Simulation summary

Compound, Space group, System, Functional, Result, measured
LuB12 (lutetium dodecaboride), "Fm-3m, no. 225", -, r2SCAN meta-GGA, magnetization M 0.0 μB per atom, -
SrPdGe3, I4mm, -, r2SCAN meta-GGA, mass density 6.59 g/cc; energy above the lowest-energy combination of other phases -21 meV/atom; electronic density of states at the Fermi level N(EF) 0.35 per eV per atom, -
ScK3Si2O7, "P63/mmc, no. 194", -, r2SCAN meta-GGA, high-frequency dielectric constant ε∞ 2.76; frequency of the lowest-lying optical mode 22 cm-1; ω_max(Γ) with LO–TO splitting 1091 cm-1; Pekar factor 1/ε∞ − 1/ε_0 0.245, -
Pd2Li3, "R-3m, no. 166", -, DFT (PBEsol), cell volume per atom 14 Å3/atom, -
AlIn2NaTe4, "I222, no. 23", -, r2SCAN+rVV10, static εr 39, -
BeMgB4, "Cmmm, no. 65", -, r2SCAN meta-GGA, mass density 2.55 g/cc; energy above the lowest-energy combination of other phases 63 meV/atom; atomisation energy per atom 5.13 eV/atom; electronic density of states at the Fermi level N(EF) 0.12 per eV per atom, -
Cu4CaLi, "P-6m2, no. 187", -, DFT (PBE), mass density 5.31 g/cc; energy above the lowest-energy combination of other phases 2 meV/atom; atomisation energy per atom 3.04 eV/atom; electronic density of states at the Fermi level N(EF) 0.44 per eV per atom, -
RhTcZr2Sb2, "P-4m2, no. 115", -, r2SCAN meta-GGA, cell volume per atom 21 Å3/atom, -
NaB2F7, "P21, no. 4", -, r2SCAN+rVV10, mass density 2.23 g/cc; atomisation energy per atom 5.11 eV/atom, -
hexagonal silver nickel oxide, "P63/mmc, no. 194", -, "r2SCAN, from the optical spectrum", intraband plasma energy ħω_p 2.76 eV, -
Pd3Ra2, "Immm, no. 71", -, r2SCAN+rVV10, cell volume per atom 26 Å3/atom, -
ZnSiP2 (zinc silicon diphosphide), "Pna21, no. 33", -, an optimally tuned hybrid with spin-orbit coupling, theoretical bandgap 2.3 eV, "ZnSiP2 (chalcopyrite, I-42d): band gap = 2.07 eV (298 K, pseudodirect, possibly indirect)"
CaLa2Te4, I-42d, -, r2SCAN+rVV10, theoretical Eg^dir 1.55 eV, -
Li2CaO4, "Pnnm, no. 58", -, "r2SCAN, of the electrons alone, at long wavelengths", refractive index n 1.690; double refraction 0.254, -
SrNa4As2, "R-3m, no. 166", -, r2SCAN+rVV10, mass density 3.12 g/cc; energy above the lowest-energy combination of other phases 38 meV/atom; atomisation energy per atom 2.53 eV/atom, -
Li2BeH4 (lithium tetrahydridoberyllate), "I-4, no. 82", -, r2SCAN+rVV10, formation enthalpy -0.3 eV/atom, -
SnMgLa2O6, "R-3, no. 148", -, DD-r2SCANH with spin-orbit coupling, theoretical bandgap 7.1 eV, -
TiNd2O2Se3, "Cmcm, no. 63", -, r2SCAN meta-GGA, cell volume per atom 21 Å3/atom, -
CsBiSb, C2/m, -, r2SCAN+rVV10, formation enthalpy -0.4 eV/atom, -
HfGeTe, "P4/nmm, no. 129", element: Te, "PBEsol, harmonic", one-dimensional root mean square displacement of tellurium atoms at 298 K (PBEsol) 0.068 Å, -
GaAlF4, P21/m, -, r2SCAN+D4, mass density 3.58 g/cc; energy above the lowest-energy combination of other phases 116 meV/atom, -
Cs2AgGaF6, Fm-3m, -, r2SCAN+rVV10, magnetization M 0.0 μB per atom, -
HgCl2 (corrosive sublimate), "Pnma, no. 62", -, HSE06 hybrid DFT, theoretical Eg^dir 4.13 eV, band gap = 4.4 eV
wülfingite (zinc dihydroxide), -, -, r2SCAN+D4, magnetization M 0.0 μB per atom, -
RbCsTe, "P4/nmm, no. 129", -, HSE06 hybrid DFT, theoretical bandgap 2.6 eV, -
ZrBe5, P6/mmm, -, r2SCAN meta-GGA, theoretical bandgap 0.0 eV, -
Cu2TlTe2, "I4/mmm, no. 139", -, r2SCAN+rVV10, "minimum principal-axis plasma energy ħω_p,min 1.93 eV; flat-surface solar absorptance 57 %; plasmonic quality factor −ε1/ε2 at 633 nm 0.00; reflectivity R(λ = 633 nm) 28 %; visible light transmittance of a film 10 nm thick 44 %; reflectivity difference ΔR between polarisations at λ = 633 nm 19 points", -
ZrCuKSe3, "Cmmm, no. 65", -, "a calculation of effective masses (r2SCAN on HSE06's structure, without spin-orbit coupling)", mean m* of the heavier charge carrier (r²SCAN) 0.53 m0, -
Ga4HgAs4Se, "R3m, no. 160", -, HSE06 hybrid DFT, theoretical bandgap 1.0 eV, -
KBaCu2P2, P-3m1, -, r2SCAN+rVV10, "hyperbolic bandwidth 0.34 eV; chroma C* 18; L* value 56; a* (CIE 1976 L*a*b*) 18; CIELAB yellow-blue coordinate b* 4; minimum principal-axis plasma energy ħω_p,min 0.11 eV", -
KScO2, P63/mmc, -, r2SCAN meta-GGA, theoretical bandgap 4.3 eV, -
Ba3ZnNb2O9 (barium zinc niobium oxide), "P-3m1, no. 164", -, r2SCAN meta-GGA, hole effective mass in the heaviest direction 1.84 m0; splitting between the top two valence bands at the VBM 0.00 eV; smallest vertical gap to the next band up among states near the conduction band edge 0.11 eV; closest approach in energy of the top valence band to the next lower band around the VBM 0.00 eV, -